First-principles data

Calculations on PZO [Amm2, #38] (+4.5% shear strain between [100] and [010]) with QSGW yield a theoretical energy gap of 4.31 eV.
With HSE, we obtain for ordered Zn0.5Mg0.5Se [P1, #1] a formation energy per atom of -1.13 eV atom⁻¹.